Computed values

r²SCAN gives Ba$_{3}$Ga$_{3}$Ge$_{2}$ (Cmcm) an average Ba Bader charge of 1.18 e, an average Ga Bader charge of -0.47 e and an average Ge Bader charge of -1.07 e.
r²SCAN gives CaLaPdAg (F-43m) a G of 20.5 GPa, a tensile modulus of 55.1 GPa, a Poisson's ratio σ of 0.35, a volumetric mass density of 6.61 g cm⁻³, an incompressibility K of 59.4 GPa and an elastic anisotropy index Aᵁ of 0.01.
r²SCAN gives Ru$_{2}$ZrIn (P4/mmm) a zz component of the Ru electric-field-gradient tensor in its principal axis system of -5.87 ×10²¹ V/m², a η of the EFG at Ru of 0.05, a magnitude of e²qQ/h at the Ru site of 65.3 MHz, a highest NQR transition frequency for Ru of 19.6 MHz, a zz component of the Zr electric-field-gradient tensor in its principal axis system of -0.38 ×10²¹ V/m² and a η of the EFG at Zr of 0.00.
r²SCAN+rVV10 gives KCdCl$_{3}$ (Pnma) a zz component of the K electric-field-gradient tensor in its principal axis system of -0.60 ×10²¹ V/m², a η of the EFG at K of 0.49, a magnitude of e²qQ/h at the K site of 0.882 MHz, a highest NQR transition frequency for K of 0.458 MHz, a zz component of the Cd electric-field-gradient tensor in its principal axis system of -4.77 ×10²¹ V/m² and a η of the EFG at Cd of 0.91.
r²SCAN+rVV10 gives Cs$_{2}$Li$_{2}$SnI$_{6}$ (C2/m) an average Bader volume per Cs atom of 43.6 Å³, an average Bader volume per Li atom of 4.4 Å³, an average Bader volume per Sn atom of 25.1 Å³ and an average Bader volume per I atom of 59.3 Å³.
r²SCAN predicts that Ba4Hg3Tl (I4/mmm) has a nearest-neighbour Ba–Hg distance of 3.61 Å and a nearest-neighbour Ba–Tl distance of 3.64 Å.
r²SCAN predicts that TaMnB$_{2}$ (Pnma) has an average Ta Bader charge of 1.52 e, an average Mn Bader charge of 0.31 e and an average B Bader charge of -0.92 e.
r²SCAN gives YCo2Al3 (Imma) an Y 4d PDOS at E$_{F}$ (states/eV/Y atom) of 0.70, a Co 3d PDOS at E$_{F}$ (states/eV/Co atom) of 0.69 and an Al 3p PDOS at E$_{F}$ (states/eV/Al atom) of 0.24.
r²SCAN gives Ba2Pd4ZnGa3 (P-4m2) a stiffness coefficient c$_{11}$ of 110 GPa, a stiffness coefficient c$_{12}$ of 48.9 GPa, a stiffness coefficient c$_{13}$ of 65.9 GPa, a stiffness coefficient c$_{33}$ of 95.6 GPa, a stiffness coefficient c$_{44}$ of 26.5 GPa and a stiffness coefficient c$_{66}$ of 9.0 GPa.
r²SCAN predicts that La2MgIr3Si4 (P-4m2) has a G of 55.5 GPa, a tensile modulus of 147 GPa, a Poisson's ratio σ of 0.33, a volumetric mass density of 8.95 g cm⁻³, an incompressibility K of 142 GPa and an elastic anisotropy index Aᵁ of 0.39.
r²SCAN shifted to the HSE06 gap predicts that Sr$_{5}$Au$_{2}$O$_{8}$ (I4/mmm) has a refractive index extrapolated to infinite wavelength of 2.07, an electronic part of the relative permittivity (ε$_{el}$) of 4.28, a n at 589 nm of 2.13, a long-wavelength birefringence of 0.216, an optical anisotropy Δn (589 nm) of 0.251 and an Abbe number of 24.
r²SCAN gives Zr$_{3}$Pd$_{4}$Zn$_{4}$ (Immm) a real part of the relative permittivity at 633 nm of -7.6 and an imaginary dielectric function ε$_{2}$(633 nm) of 19.
r²SCAN gives Ti$_{8}$NiSb$_{2}$ (C2/m) a heat of formation of -0.32 eV atom⁻¹.
r²SCAN+rVV10 predicts that Ba$_{2}$ZnSb$_{2}$ (Cmc2$_{1}$) has a barium 5p occupation number per atom of 6.0, a barium 5p band centre (filled states only, valence band top at zero) of -13.59 eV, a zinc 3d occupation number per atom of 10, a zinc 3d band centre (filled states only, valence band top at zero) of -7.18 eV, an antimony 5s occupation number per atom of 1.8 and an antimony 5s band centre (filled states only, valence band top at zero) of -8.61 eV.
r²SCAN+rVV10 gives TiTeSe$_{4}$ (C2/m) a conduction-band effective mass of 0.67 m_e.
r²SCAN predicts that Ba8Zn2Ga (C2/m) has an electronic DOS at the Fermi energy of 0.94 per eV per atom.